Crystal & Symmetry & Method & Enthalpy of formation [eV/atom] \\
\hline
Sc$_{2}$Se & Pnma & r2SCAN meta-GGA & -1.20 \\